{"formula": "the gas-phase reaction Mo(OH)5 → Mo(OH)4 + OH", "xc": "a collision-limit estimate on PBE0-D3(BJ)", "remark": "not checked against measurements", "upper-limit estimate of log10(k∞ / s⁻¹) at T = 200 °C": -19.2, "upper-limit estimate of log10(k∞ / s⁻¹) at T = 300 °C": -12.5, "upper-limit estimate of log10(k∞ / s⁻¹) at T = 400 °C": -7.9}
{"formula": "hydrogen-covered 2×1 silicon (001) surface", "case": "loss peak (mostly the Si-H stretch of SiH bonded to three Si) in the infrared difference spectrum (after less before, reacting groups only, field normal to the surface, 20 cm-1 line width) of the step BH3(g) + H* → BH2* + H2(g) (at a surface Si atom), A_cell = 2.4 nm²", "xc": "r2SCAN+rVV10", "remark": "not checked against measurements; this method's intensities are noisy on Si and Ge, and weak ones by twofold or more; the product may have lower forms", "IR intensity loss per cell (equivalent single line of the same peak height) [km/mol]": 34}
{"formula": "formation of cyclo[C(CH2CH3)CH2CH2CH2CH2CH2]* and H* from cyclo[CH(CH2CH3)CH2CH2CH2CH2CH2]* on the Ru(10-15) facet", "xc": "harmonic transition-state theory on r2SCAN+rVV10//rev-vdW-DF2", "remark": "the same calculation in rev-vdW-DF2 missed its lab check on barriers", "lg(k_fwd/s⁻¹) at 200 °C": 7.3, "lg(k_fwd/s⁻¹) at 300 °C": 8.2, "lg(k_fwd/s⁻¹) at 400 °C": 8.9, "common logarithm of the rate constant of the back reaction in s⁻¹ per site, at 300 °C and unit coverages": 4.9, "log10 γ at 300 °C, γ = reaction probability per gas-surface collision": 0.0}
{"formula": "N-adsorbed PtSi(011) (Si termination, axis order b < a < c)", "case": "lateral cell area: 1.58 nm²", "xc": "rev-vdW-DF2", "remark": "the surface itself rearranges; at best metastable in rev-vdW-DF2; lies above a mixture of thinner and denser layers in rev-vdW-DF2; may be far too high, as forms that rebuild the surface were set aside", "surface work function at 7.6 adsorbates/nm² [eV]": 6.11, "average QTAIM (Bader) charge per adsorbate at 7.6 nm⁻² [e]": -1.70}
{"formula": "pristine Cu(111)", "case": "Cl atom (in Cl4Mo; bonded to Mo, and to 2 Cu of the surface; one of 2 alike) of the adsorbed product of the step MoCl5 → MoCl4* + Cl*, coverage = 1.14/nm2", "xc": "PBEsol ΔSCF on r2SCAN+rVV10 geometries", "remark": "its lab check passed, but had no case like this; the product may have lower forms", "chlorine 2p3/2 electron binding energy below the Fermi level after calibration against a single experimental peak [eV]": 198.54}
{"formula": "bare TiN(100) vs. a-SiO2, σ(OH) = 4.1 nm⁻²", "case": "initial uptake of MoCl5 after the inhibitor 1-hexyne (100 Pa; a full layer wherever it stays), precursor pressure of 10 Pa", "xc": "transition-state theory on optB88-vdW//r2SCAN+rVV10 (no better than guessing on published processes)", "remark": "r2SCAN+rVV10 missed its lab check on sticking probabilities; first steps on ideal surfaces, not a film's selectivity; one patch of a glass that a learned potential made; the slab has a lower form; this approach missed its lab check on selectivity; uptake on SiO2 may be too low; uptake on TiN(100) is rough", "log₁₀ of the uptake-rate ratio of TiN(100) to SiO2 at 250 °C": -5.6, "log₁₀ of the uptake-rate ratio of TiN(100) to SiO2 at 400 °C": -5.0, "log₁₀ of the uptake-rate ratio of TiN(100) to SiO2 at 550 °C": 1.0}
{"formula": "the reaction C2H4* → 2 CH2* on Sc/Si-terminated ScSi(010) (axes c < a < b)", "xc": "harmonic transition-state theory on r2SCAN+rVV10//rev-vdW-DF2", "remark": "the same calculation in rev-vdW-DF2 missed its lab check on barriers; the program warned about an electronic state", "lg(k_fwd/s⁻¹) at 200 °C": -7.9, "lg(k_fwd/s⁻¹) at 300 °C": -4.2, "lg(k_fwd/s⁻¹) at 400 °C": -1.6, "common logarithm of the rate constant of the back reaction in s⁻¹ per site, at 300 °C and unit coverages": 1.5, "log10 γ at 300 °C, γ = reaction probability per gas-surface collision": -11.4}
{"formula": "ZnGaInO4", "sg": "No. 10", "case": "zinc-on-gallium antisite, cation-ordered structure, total magnetic moment 1 μB for q = 0 and 0 μB for q = -1", "xc": "HSE", "remark": "such barriers missed their lab check, and real ones can be far lower", "classical barrier for electron capture at charge state 0 (configuration-coordinate diagram) [eV]": 0.33, "Marcus barrier for electron capture in charge state 0 [eV]": 0.70, "classical barrier for hole capture at charge state -1 (configuration-coordinate diagram) [eV]": 0.00, "Marcus activation energy for hole capture by the defect in charge state -1 [eV]": 0.01}
{"formula": "T-phase (P42/nmc) Hf0.5Zr0.5O2 (110) film with 6 layers of metal ions and vacuum on both sides", "case": "top and bottom each with 1 NH instead of O per 26 Å² cell, alternating atomic layers of Hf and Zr, (hkl) in the 3.6 × 3.6 × 5.2 Å setting", "xc": "r2SCAN+rVV10", "remark": "not checked against measurements; it may have no barrier to the lower form; only metastable", "avg. cation Bader charge, cation layer no. 1 from surface, avg. of both faces [e]": 2.56, "avg. cation Bader charge, cation layer no. 2 from surface, avg. of both faces [e]": 2.67, "avg. cation Bader charge, cation layer no. 3 from surface, avg. of both faces [e]": 2.67}
{"formula": "AlH2(Me-amd) adsorbed on Ir(111)", "case": "Me-amd: N,N'-dimethylacetamidinate", "xc": "rev-vdW-DF2", "remark": "a bond is so stretched that an adsorbate may be little more than its pieces", "ΔE_ZPE upon adsorption [eV]": 0.05, "Bader net charge Q_ads [e]": 1.15, "ΔΦ_ads at an area of 1.03 nm² per adsorbate [eV]": -1.90, "upper end of the adsorbate's harmonic vibrational spectrum [cm^-1]": 3058}
{"formula": "SiO2 on the polar faces of GaN", "case": "Si atom (bonded to 3 O at 1.64 to 1.65 Å and 1 Si at 2.42 Å; 1.4 Å from the defect's centre; 5.1 Å into the amorphous SiO2 from the interface at the Ga face (0001) of GaN) at an O vacancy (charge 0; 4.4 Å into the amorphous SiO2 from the interface at the Ga face (0001) of GaN) in a stack", "xc": "HSE06 ΔSCF", "remark": "atoms' shifts narrowly missed their lab check; one small model of the interface; the frozen core made Si's shifts 12% too large in test molecules", "Si 2p binding energy shift relative to the average inside the defect-free amorphous SiO2 [eV]": -0.76}
{"formula": "amorphous oxide with a metal composition of In:Ga:Zn = 1:2:1", "case": "O atom (bonded to 1 In and 3 Zn at 1.94 to 2.37 Å), sample 2, generated by quenching, no defect introduced", "xc": "r2SCAN with semicore states", "remark": "such values missed their lab check; a learned potential made the glass", "oxygen-17 quadrupolar coupling C_Q [MHz]": -2.97}
{"formula": "a-SiO2 (4.1 OH/nm²)", "case": "reaction Mo(CO)6 → Mo(CO)5* + CO, slab cell with a surface area of 1.45 nm²", "xc": "r2SCAN+rVV10", "remark": "this method missed its lab check on barriers; one patch of a glass that a learned potential made; the slab has a lower form", "reaction barrier from the adsorbed state [eV]": 1.13, "ETS relative to the separated reactants [eV]": 0.37}
{"formula": "reaction Ta(CH3)* → Ta* + CH3* on Si-terminated TaSi2(10-12)", "xc": "r2SCAN+rVV10//rev-vdW-DF2", "remark": "the same calculation in rev-vdW-DF2 missed its lab check; an earlier saddle may be higher; no saddle, and the path may rise further", "E_max(proposed path) − E(adsorbed reactant) [eV]": 0.52}
{"formula": "N_O defect in a-In-Ga-Zn-O with a cation ratio of In:Ga:Zn = 10:1:1", "case": "parent site O, CN = 3: Ga (1.87 Å), In (2.19 Å), In (2.31 Å)", "xc": "HISS", "remark": "a learned potential made the glass; not checked against measurements, and a related check on crystals missed; one site in one model", "reaction energy Er for occupying the vacant O site from ½N2 (charge state going from 0 to -1, electron chemical potential at the CBM, negative if downhill) [eV]": -0.14, "reaction energy Er for occupying the vacant O site from ½N2 (charge state going from +2 to -1, electron chemical potential at the CBM, negative if downhill) [eV]": 0.27}
{"formula": "the intermediate in the aqueous oxidation of the Ge-Ge bond of GeH(GeH3)F-GeH3 (a cluster model of germanium) by peracetic acid", "case": "3 further explicit waters, etchant at 1 mol/L, multistep oxidation; at this point: adduct", "xc": "ωB97M-V/SMD//B3LYP-D4", "Ge-Ge WBO (bond to leaving group)": 0.95, "intrinsic atomic orbital (IAO) charge on the Ge center [e]": 0.61, "IAO charge on the leaving Ge [e]": 0.25, "Wiberg bond index of the newly formed Ge–O bond": 0.31}
{"formula": "gaseous Sn(iPr-amd)2", "case": "from the crystal with space group Pbca, 8 formula units per primitive cell", "xc": "rev-vdW-DF2", "electric dipole moment [D]": 1.57, "smallest harmonic vibrational wavenumber ν̃_min [cm^-1]": 43, "mean bond length ⟨d(Sn–N)⟩ [Å]": 2.329}
{"formula": "amorphous oxide with a metal composition of In:Ga:Zn = 1:1:2", "case": "O atom (bonded to 2 In and 1 Ga; 3.99 Å from the defect) at an O vacancy holding one H (charge -1; as H on metal; the missing O was bonded to 1 In and 2 Zn; nearest metals Zn at 1.6 Å, Zn at 1.9 Å, In at 2.0 Å, Zn at 3.0 Å and Zn at 3.1 Å)", "xc": "r²SCAN", "remark": "not checked against measurements; a learned potential made the glass; it may ionize in a larger cell; metals trap two of the electrons, and in HSE06 such forms are almost never as stable as charge +1; without the cell's charged background, about 0.2 eV higher per unit of positive charge; with the core hole its sign may differ", "initial-state O 1s core-level shift (CLS) from the mean O binding energy in the defect-free film [eV]": -0.35, "ΔEB(O 1s, initial state) with respect to the same site in the defect-free cell [eV]": -0.23}
{"formula": "bare Co(0001) surface", "case": "reaction [C4H7O]* + HfCl4 → Cl* + [C4H7O]HfCl3* at a full inhibitor layer of butanal (bound by butanal → C4H7O* + ½ H2; 6.1 per nm²), slab cell with a surface area of 1.47 nm²", "xc": "optB88-vdW//r2SCAN+rVV10", "remark": "not checked against measurements", "reaction energy before product desorption, relative to the separated reactants [eV]": 1.85}
{"formula": "wurtzite GaN", "case": "hafnium dopant on a gallium site, optimal growth conditions for doping, Hf at -2.63 eV and Ga at 0 eV on a chemical-potential scale where the pure elements are 0", "xc": "r2SCAN with HSE06 band edges", "remark": "not checked against measurements", "formation energy at the VBM for charge state +1 [eV]": -1.14, "defect formation energy at mid-gap [eV]": 0.47}
{"formula": "unsupported (11-20) slab of corundum-type α-Al2O3 (space group R-3c) containing 5 cation layers", "case": "bare slab, Miller indices for a 4.8 × 4.8 × 13.0 Å cell", "xc": "r2SCAN+rVV10", "remark": "not checked against measurements", "E_surf (mean of both faces) [J/m²]": 2.53, "energy relative to the bulk α (corundum, R-3c) phase [meV per cation]": 561.8, "absolute difference in E_vac between the top and bottom surfaces [eV]": 0.00}
{"formula": "bond scission of adsorbed SiHCl that gives SiH* and Cl* on molybdenum (111)", "xc": "harmonic transition-state theory on RPBE//rev-vdW-DF2", "remark": "no saddle, as the path falls straight to the products; a reactant or product has no intact minimum", "common logarithm of the rate constant of the back reaction in s⁻¹ per site, at 300 °C and unit coverages": -1.8}
{"formula": "beta-Si3N4", "case": "titanium dopant on a silicon site, ground-state structure at each charge state q", "xc": "r²SCAN", "remark": "not checked against measurements", "V_rel (q = -1, EF = VBM) [Å3]": 9.7, "defect relaxation volume in charge state -1 at EF = E_CBM [Å3]": 7.4}
{"formula": "Σ3(441)/(225)[1-10] asymmetric tilt GB in bcc W", "xc": "LAK + Landauer transport", "remark": "the same calculation in r2SCAN missed its lab check", "resistance-area product [fΩ m²]": 1.81, "average electron reflection coefficient, incident from the (441) grain [%]": 55.7, "average electron reflection coefficient, incident from the (225) grain [%]": 57.7, "Landauer–Büttiker conductance per unit area [×10¹⁵ S/m²]": 0.3136}
{"formula": "amorphous oxide with a metal composition of In:Ga:Zn = 2:1:2", "case": "O atom (bonded to 1 In, 1 Ga and 2 Zn; to 1 In, 1 Ga and 1 Zn without the defect; 2.96 Å from the defect) at interstitial H (charge -1; as H on metal; nearest metals Zn at 1.5 Å, Zn at 1.9 Å, Zn at 2.3 Å, In at 2.7 Å and Zn at 3.3 Å)", "xc": "r²SCAN", "remark": "such values missed their lab check; a learned potential made the glass; usually not the lowest form at this charge; includes a lasting rearrangement of the glass", "oxygen-17 quadrupolar coupling C_Q [MHz]": 2.68, "quadrupole asymmetry parameter η": 0.71}
{"formula": "HfO2 in the monoclinic P21/c phase", "case": "epitaxially strained to the (101) plane of the polar phase at -3% biaxial strain, in its own lowest-energy orientation", "xc": "r2SCAN+rVV10", "remark": "the monoclinic phase is strongly distorted", "mean Z* of Hf [e]": 5.22, "mean Z* of O [e]": -2.61}
{"formula": "Ge", "sg": "No. 227", "case": "As on Ge's site at the extrinsic stacking fault on (111), net charge +1, measured from its energy on the bulk site", "xc": "HSE06 on r2SCAN geometries (VASP)", "remark": "not checked against measurements", "site energy ΔE in a cubic (ABC) stacking environment, 1.2 Å from the central plane of the planar defect [eV]": -0.010, "site energy ΔE in a hexagonal (ABA) stacking environment, 2.0 Å from the central plane of the planar defect [eV]": -0.029}
{"formula": "the reactant complex of the gas-phase oxidative addition Mo(C6H6)(CO)2 + NH3 → MoH(C6H6)(NH2)(CO)2", "case": "singlet", "xc": "ωB97X-D3(BJ)", "interatomic distance R(N-H) for the bond cleaved during the reaction [Å]": 1.01, "N-H Mayer bond order (bond broken by the reaction)": 0.97, "Mo–N separation for the bond created by the reaction [Å]": 2.29, "bond order (Mayer) of the Mo–N bond formed on going from reactants to products": 0.37, "Mo–H separation for the bond created by the reaction [Å]": 2.81, "bond order (Mayer) of the Mo–H bond formed on going from reactants to products": 0.00}
{"formula": "Si–O bond cleavage in Si(OH)F2-OSiH3 (SiO2 cluster model) by two HF molecules in aqueous solution", "case": "3 additional explicit water molecules, 1 M preassociated etchant, associative pathway", "xc": "DLPNO-CCSD(T)/CBS//B3LYP-D4 plus ωB97M-V/SMD solvation", "remark": "this method missed its lab check", "Gibbs free energy of the fourth intermediate (adduct) relative to the separated reactants at 25 °C [kJ/mol]": 12.7, "relative Gibbs energy of intermediate 5 (adduct, 25 °C, separated reactants = 0) [kJ/mol]": -11.7, "Gibbs energy of the sixth transition state relative to the separated reactants (Si-O breaks and H transfer, 25 °C) [kJ/mol]": 20.0, "product-complex free energy at 25 °C, referenced to the free reactants [kJ/mol]": -10.0}
{"formula": "wurtzite AlN with Ca on 16.7% of the cation sites and Si on 16.7% of the cation sites", "case": "stress-free, one quasi-random Al32Ca8Si8N48 cell, uniform polarization reversal through the layered hexagonal structure", "xc": "r2SCAN+rVV10", "mean displacement of the anion sublattice relative to the cation sublattice [Å]": 1.181, "path-averaged Z* per anion [e]": -3.00}
{"formula": "aqueous conversion of [ScCl(H2O)7]²⁺ (square antiprismatic, singlet) to [ScCl(H2O)5]²⁺ (octahedral, singlet)", "case": "equation balanced using liquid H2O", "xc": "ωB97M-V/SMD//B3LYP-D4 with 12 explicit outer waters and a learned potential's vibrations", "remark": "not checked against measurements; unsure by about 10 kJ/mol", "standard-state Gibbs free energy change (25 °C) [kJ/mol]": 1.0}
{"formula": "AlF3 adsorbed on the Al-terminated RuAl(100) surface", "xc": "detailed balance with unit sticking on optB88-vdW//rev-vdW-DF2", "remark": "the same calculation in rev-vdW-DF2 missed its lab check on binding energies", "log₁₀ of the desorption rate coefficient in s⁻¹ at 200 °C": -11.8, "log₁₀ of the desorption rate coefficient in s⁻¹ at 300 °C": -6.8, "log₁₀ of the desorption rate coefficient in s⁻¹ at 400 °C": -3.3}